zircon-type ZrSiO4, vanadium-for-Zr substitution by DFT (r2SCAN) -> on-site magnetic moment of V in the -2 charge state, integrated over the PAW sphere 2.64 μB